DFT results

With VASP (PBEsol with hybrid band edges), we obtain for CuScO2 containing 10^20.3 Mg atoms/cm³, grown at 1100 °C, anion richness 0.5 (0 = anion-poor, 1 = anion-rich) and copper share 1 (remark: in holes, at the solubility limit) a log10 of the doping limit in cm⁻³ of 19.32.